Computed values

According to LAK with a full core hole on r2SCAN geometries, an O atom (of a hydroxyl; neighbours Zn at 1.95 Å (which has 4 O), Zn at 2.07 Å (4 O), In at 2.35 Å (6 O); H at 0.969 Å; 0.97 Å from the defect) at interstitial H (charge +1; as a hydroxyl; nearest metals Zn at 2.4 Å, Zn at 2.5 Å, In at 2.7 Å, Ga at 3.5 Å and In at 3.6 Å) in low-density amorphous InGaZnO₄ (5.24 g/cm³) (spectral broadening 1 eV, measured ZnO peak used as the energy calibration standard) (remark: not checked against measurements; a learned potential made the glass) has a peak cross-section of the O K-edge absorption (1st of 2 peaks) of 1.18 Mb and a peak cross-section of the O K-edge absorption (2nd of 2 peaks) of 1.12 Mb.